DFT results

RPA@r2SCAN predicts that B1 In1 N2 (P-4m2, no. 115) (remark: doubtful: the cell and its end members may not have kept one structure) has an alloy formation enthalpy from the F-43m parent compounds BN and InN of 649.3 meV/atom.